Simulation summary

compound; space group; case; method; remark; photon energy at which the absorption coefficient reaches 1 μm⁻¹ [eV]
CdTc2O8; P-3m1; -; r²SCAN with independent particles and HSE06's gap, where absorption reaches 1 per μm; by direct transitions alone, 0.04 eV above the indirect gap; 4.96
KSb3Te2; P-3m1; gap: HSE06, wavelength: 589, thickness: 30; r²SCAN with independent particles and HSE06's gap, where absorption reaches 1 per μm; -; 0.56